Calculated properties

r²SCAN run on N vacancy with added O near the interface of pseudomorphic Al0.25Ga0.75N on GaN(0001), 1.6 Å into the GaN from its (0001) gallium-face interface with Al0.25Ga0.75N (interface 1) (remark: one site in one model; not checked against measurements) finished: binding energy (positive if bound) relative to a free O atom (charge +1 before and after) = 8.19 eV, binding energy (positive if bound) relative to a free O atom (Fermi level at the VBM of GaN) = 8.19 eV, binding energy (positive if bound) relative to a free O atom (Fermi level at mid-gap of GaN) = 8.19 eV, binding energy (positive if bound) relative to a free O atom (Fermi level at the CBM of GaN) = 8.19 eV
r²SCAN run on N vacancy with added O near the interface of SiO2 on the polar faces of GaN, 1.3 Å into the GaN from its (0001) gallium-face interface with SiO2 (interface 1) (remark: one site in one model; the defect moves or rebonds away from this site; includes a wider rearrangement of the stack; its rebonding leaves an atom further out short of a bond; not checked against measurements) finished: binding energy (positive if bound) relative to a free O atom (Fermi level at the VBM of GaN) = 4.78 eV, binding energy (positive if bound) relative to a free O atom (Fermi level at mid-gap of GaN) = 7.14 eV